Compound & Case & Method & Remark & Harmonic wavenumber [1/cm] \\
\hline
NH$_{2}$-functionalized (101) face of α-cristobalite SiO$_{2}$ (4.9 groups/nm²) & band of the antisymmetric N-H stretch of weakly hydrogen-bonded NH2 bonded to Hf and Si (one mode per cell) at the reacting site after the step N-H* + HfCl4 → N-HfCl3* + HCl, cell covering 1.6 square nanometres & rev-vdW-DF2 & such values missed their lab check in r2SCAN+rVV10; one of several forms of this termination; the product may have lower forms & 3371 \\